Computed values

L12 TaRh3 (Pm-3m), (111) surface, 6.7 Å film by PBEsol => DOS within ~0.2 eV of EF 0.999 states/eV per atom
tetragonal intermetallic TaAl (I41/amd), (100) facet, 9.8 Å thick by r²SCAN+SOC => DOS within ~0.2 eV of EF 0.667 states/eV per atom
Ta3B2, (101) film, about 9 Å thick, with Nb for the outermost Ta by r²SCAN => DOS within ~0.2 eV of EF 0.442 states/eV per atom
La2PtAs (Cmcm) by MGGAC => DOS within ~0.2 eV of EF 0.696 states/eV per atom
rhombohedral ordered W0.625Mo0.375 (R32), (10-10) facet, 8.2 Å thick by optB88-vdW => DOS within ~0.2 eV of EF 1.002 states/eV per atom
monoclinic intermetallic La5Ir2 (C2/c), (001) facet, 7.3 Å thick by r²SCAN => DOS within ~0.2 eV of EF 1.005 states/eV per atom
YPdAuAg (I-4m2), (100) surface, 4.2 Å film by MS1 (remark: doubtful) => DOS within ~0.2 eV of EF 0.417 states/eV per atom
Sc6Sn2O (scandium tin oxide), (0001) slab, ~10 Å thick, indexed on the ordered crystal's axes, outermost Sc replaced by Y by HSE06 => DOS within ~0.2 eV of EF 0.731 states/eV per atom
orthorhombic intermetallic Nb8Ir (Fmmm), (010) facet, 9.7 Å thick by vdW-DF3-opt1 => DOS within ~0.2 eV of EF 1.066 states/eV per atom
intermetallic CaZn2Al2, (100) slab, ca. 8 Å thick by SOGGA (remark: doubtful) => DOS within ~0.2 eV of EF 0.450 states/eV per atom
tetragonal Zr2CoNiSb2 (zirconium cobalt nickel antimonide) (I-42d), (110) facet, 6.4 Å thick by r²SCAN => DOS within ~0.2 eV of EF 0.487 states/eV per atom
Ti2NbSn (Ama2), (110) surface, 10.7 Å film by N12 => DOS within ~0.2 eV of EF 1.417 states/eV per atom
intermetallic Ni2Sn3, (0001) slab, ca. 12 Å thick by r²SCAN (remark: doubtful) => DOS within ~0.2 eV of EF 0.464 states/eV per atom
monoclinic intermetallic Pd5Zn6 (C2/m), (110) facet, 10.5 Å thick by r²SCAN => DOS within ~0.2 eV of EF 0.310 states/eV per atom
rhombohedral intermetallic AuAg3In (R3m), (11-20) facet, 7.4 Å thick by r²SCAN => DOS within ~0.2 eV of EF 0.257 states/eV per atom
tetragonal intermetallic NbIr4Al5 (P4/mmm) by r²SCAN+SOC => DOS within ~0.2 eV of EF 0.228 states/eV per atom
hexagonal intermetallic Mg3Rh2NiIn3 (P-62m), (10-10) facet, 13.1 Å thick by GAM (remark: doubtful) => DOS within ~0.2 eV of EF 0.506 states/eV per atom
MgSc5Pt4 (P4/mmm), (110) surface, 9.4 Å film by r²SCAN+SOC (remark: doubtful) => DOS within ~0.2 eV of EF 0.599 states/eV per atom
hexagonal intermetallic TaAu5 (P-62m), (10-10) facet, 17.1 Å thick by vdW-DF3-opt2 => DOS within ~0.2 eV of EF 0.528 states/eV per atom
monoclinic intermetallic HfAu5 (C2/m) by BLYP => DOS within ~0.2 eV of EF 0.431 states/eV per atom
tetragonal intermetallic W4Rh5Zn (P4/mmm), (101) facet, 5.4 Å thick by HSE06 => DOS within ~0.2 eV of EF 0.706 states/eV per atom
tetragonal intermetallic LaPb (I41/amd), (001) facet, 5.5 Å thick by r²SCAN => DOS within ~0.2 eV of EF 1.067 states/eV per atom
monoclinic intermetallic Nb6Mo (C2/m), (100) facet, 15.3 Å thick by PBEsol => DOS within ~0.2 eV of EF 1.115 states/eV per atom
SrAl2H2 (P-3m1) by vdW-DF2 => DOS within ~0.2 eV of EF 0.043 states/eV per atom
ZrCoGe (P4/nmm), (001) surface, 12.8 Å film by r²SCAN => DOS within ~0.2 eV of EF 0.753 states/eV per atom
tetragonal intermetallic MgHfPt2Bi2 (I-42d), (110) facet, 6.8 Å thick by r²SCAN => DOS within ~0.2 eV of EF 0.312 states/eV per atom
Ti2MoAl (P4/mmm), (110) surface, 13.7 Å film by HSEsol+SOC => DOS within ~0.2 eV of EF 0.651 states/eV per atom
orthorhombic intermetallic Ba2SrPd (Immm), (010) facet, 6.1 Å thick by rev-vdW-DF2 => DOS within ~0.2 eV of EF 0.786 states/eV per atom
tetragonal ZrCoSi (zirconium cobalt silicide) (P4/nmm), (100) facet, 5.6 Å thick by r²SCAN => DOS within ~0.2 eV of EF 0.760 states/eV per atom
tetragonal SrIr4Ga2Ge4 (strontium iridium gallium germanide) (I-42m), (001) facet, 4.5 Å thick by LDA => DOS within ~0.2 eV of EF 0.920 states/eV per atom
tetragonal SrScAs (strontium scandium arsenide) (P4/nmm), (100) facet, 10.6 Å thick by r²SCAN => DOS within ~0.2 eV of EF 0.756 states/eV per atom
tetragonal intermetallic Ti3NbRu4 (P4/mmm) by r²SCAN+rVV10 => DOS within ~0.2 eV of EF 0.396 states/eV per atom